## N₈Si₅Zr in Pm, (100)-plane biaxial strain: -2.4%, cell clamped out of plane
HSE06@PBE results
calculated smallest valence-to-conduction band gap at the same k-point: 4.099 eV

## Pt₄YZr in F4̄3m
DFT-PBE results
calculated band gap: 0.0 eV

## CaGeLi₂O₄ in I4̄2m, biaxial ε_∥ = -1%, (001) plane
HSE06@PBE results
calculated band gap: 6.2 eV

## ZnH2O2, sheet
PBEsol+D3(BJ) results
EA: 1.2 eV

## Au₂CuMn₃Sn₂ in Amm2, -1% uniaxial deformation along [100]
DFT-PBE results
maximum first-shell Au–neighbour separation r_max: 3.135 Å
mean lateral strain ε_lat: 0.336 %

## InN₃SiZn in Cc, biaxial ε_∥ = +1.2%, (001) plane
GLLB-SC results
calculated band gap: 2.7 eV

## Co₂Pd in P3̄m1
DFT-PBEsol results
electronic density of states near the Fermi level (within about 0.2 eV): 0.844 states/eV per atom
Fermi velocity averaged over the Fermi surface: 3.834 10⁵ m/s
spin polarization near the Fermi level: -59.98 %
maximum site-projected spin moment: 1.751 μB

## TiVO4 in Imm2
SCAN results
remark: doubtful: it includes the strain energy of another functional's geometry
energy relative to the I4̄m2 phase: -16.53 meV/atom